| compound | symmetry | method | formation energy per atom [eV atom⁻¹] |
|---|---|---|---|
| PdGeSi | P4/nmm | MACE-MPA-0 (machine-learned potential) | -0.14 |
| MnRh2In4 | P4/mmm | PBEsol | -0.22 |